1. Ba2FeWO6 (space group I4/mmm), temperature: 300: Boltzmann equation in r2SCAN+U average frequency-normalised phonon broadening at 300 K from r2SCAN+U Boltzmann transport calculations 2.07 %, κC/(κP + κC) at T = 300 K (r2SCAN+U phonon BTE) 6.19 %
2. NiAu3O6 (space group C2/c), temperature: 300, grain: 50: Boltzmann equation in r2SCAN+U average frequency-normalised phonon broadening at 300 K from r2SCAN+U Boltzmann transport calculations 1.08 %, κC/(κP + κC) at T = 300 K (r2SCAN+U phonon BTE) 1.01 %
3. CuPd4O5 (space group Ama2), temperature: 300: Boltzmann equation in r2SCAN+U average frequency-normalised phonon broadening at 300 K from r2SCAN+U Boltzmann transport calculations 0.40 %, κC/(κP + κC) at T = 300 K (r2SCAN+U phonon BTE) 2.00 %
4. Ba3CdCo2O6 (space group C2), temperature: 300: Boltzmann equation in r2SCAN+U average frequency-normalised phonon broadening at 300 K from r2SCAN+U Boltzmann transport calculations 4.00 %, κC/(κP + κC) at T = 300 K (r2SCAN+U phonon BTE) 16.00 %
5. KBaFeWO5F (space group C2), temperature: 300: Boltzmann equation in r2SCAN+U average frequency-normalised phonon broadening at 300 K from r2SCAN+U Boltzmann transport calculations 2.40 %, κC/(κP + κC) at T = 300 K (r2SCAN+U phonon BTE) 8.69 %
6. Mg4NiO5 (space group I4/mmm), temperature: 300: Boltzmann equation in r2SCAN+U average frequency-normalised phonon broadening at 300 K from r2SCAN+U Boltzmann transport calculations 0.85 %, κC/(κP + κC) at T = 300 K (r2SCAN+U phonon BTE) 1.85 %
7. Ni(ClO4)Cl (space group C2/c), temperature: 300: Boltzmann equation in r2SCAN+U average frequency-normalised phonon broadening at 300 K from r2SCAN+U Boltzmann transport calculations 24.97 %
8. Mg3NiO4 (space group Pm-3m), temperature: 300, grain: 20: Boltzmann equation in r2SCAN+U average frequency-normalised phonon broadening at 300 K from r2SCAN+U Boltzmann transport calculations 0.87 %, κC/(κP + κC) at T = 300 K (r2SCAN+U phonon BTE) 1.61 %